{"formula": "CaS2O7", "sg": "P2_1/c, No. 14", "xc": "hybrid DFT (HSE06)", "computed min. direct gap [eV]": 7.75}
{"formula": "ZrIr2Si2", "sg": "I4/mmm", "case": "(112) surface", "xc": "the study of adsorption in HSE06 (starting from r2SCAN's structures)", "H adsorption energy (HSE06) [eV]": -0.756}
{"formula": "DyRhSb(210)", "sg": "Pnma, No. 62", "xc": "DFT (r2SCAN)", "vacuum work function [eV]": 3.74}
{"formula": "In2GeS(110)", "sg": "I-42d, No. 122", "xc": "r2SCAN+rVV10", "χ (semilocal DFT) [eV]": 4.70, "semi-local DFT ionization potential (IP) [eV]": 5.10}
{"formula": "CdAs2(110)", "sg": "I4_122, No. 98", "xc": "band alignment (HSE06, as a correction to r2SCAN+rVV10)", "remark": "about 0.7 eV more on a face of like energy", "VBM offset below the O₂/H₂O redox level at pH 7 (HSE06) [eV]": -0.74}
{"formula": "TaRu3Si2", "sg": "P4/mmm", "xc": "DFT (r2SCAN)", "computed band gap [eV]": 0.00}
{"formula": "MgZn2S3", "sg": "Cmc2_1, No. 36", "case": "P interstitial defect", "xc": "the study of a defect (r2SCAN, against HSE06's band edges)", "defect formation energy at mid-gap under the most favorable growth conditions [eV]": 3.14, "energy to form the interstitial from its elemental reservoir at a mid-gap Fermi level [eV]": 3.14}
{"formula": "PrUTe6", "sg": "Amm2", "xc": "r2SCAN+rVV10", "D_calc [g/cc]": 7.60, "energy relative to the most stable decomposition products [meV per atom]": -9, "density of states at the Fermi level [per eV per atom]": 0.46}
{"formula": "PrCrThN3", "sg": "Imm2, No. 44", "xc": "r2SCAN+rVV10", "E_f [eV per atom]": -1.52}
{"formula": "La5Ru19Sb12", "sg": "P-62m, No. 189", "xc": "DFT (r2SCAN)", "volume per atom [A^3/atom]": 19.4}
{"formula": "Sr4Nb5O15", "sg": "C2/m, No. 12", "xc": "r2SCAN+rVV10", "elastic shear modulus [GPa]": 104, "Young's modulus [GPa]": 266}
{"formula": "RbCu4Se3", "sg": "P4/mmm, No. 123", "xc": "DFT (r2SCAN)", "E_f [eV per atom]": -0.45}